Calculated properties

Compound, Space group, System, Method, Remark, Result
inverse spinel ferroferric oxide, -, -, PBEsol+SOC, -, DOS near EF (about ±0.4 eV) 1.092 states/eV per atom; maximum absolute m_orb over all atomic sites 0.057 μ_B
La3YSe8, Cm, -, WC, -, calculated band gap Eg 1.0 eV
SrPd2P4, I4/mmm, -, PBEsol, -, bulk modulus K 105 GPa
Zr2CO, #166, -, MACE-MPA-0 (machine-learned potential), without LO-TO splitting, top zone-centre optical mode 531 cm⁻¹
AgCuHgPbSe4, I-4, -, PBEsol, without LO-TO splitting, top zone-centre optical mode 198 cm⁻¹
W4Se5STe2, #8, -, HSE06, doubtful: it includes the strain energy of another functional's geometry, formation energy referenced to the Imm2 phases of W2S3Te and W2Se3Te 5.064 meV per atom
Ti6InSn, Pm-3, -, r²SCAN+rVV10, -, DOS near EF (about ±0.2 eV) 1.442 states/eV per atom
niobium germanium carbide MAX phase, -, -, PBEsol, -, V/N 14 Å3/atom
SrCo2Pb2, #139, in the SrCo2Sn2 lattice, PBEsol, without LO-TO splitting, top zone-centre optical mode 238 cm⁻¹
BaAg2Sn2, #139, -, r²SCAN-L, -, DOS near EF (about ±0.2 eV) 0.376 states/eV per atom
HgAlTlSnBr4, Cm, -, SG4, -, calculated min. direct gap 1.062 eV
InGa3Al3Sb7, #160, -, PET-OMAD-S (machine-learned potential), without LO-TO splitting, top zone-centre optical mode 322 cm⁻¹
PtNbSe4, #10, -, HSE06+D3(BJ), -, DOS near EF (about ±0.2 eV) 0.435 states/eV per atom
Sc2Te, #139, biaxially strained by -3% in the (001) plane, BEEF-vdW, -, DOS near EF (about ±0.2 eV) 0.860 states/eV per atom; energy difference ΔE with respect to the unstrained lattice 16.88 meV per atom; mean in-plane normal stress in the tension-positive convention -4.160 GPa
Sr2GeAl7, #115, -, HSE06, doubtful: it includes the strain energy of another functional's geometry, enthalpy of formation -0.2 eV per atom
In2CS, #115, -, PBEsol, -, bulk modulus K 86 GPa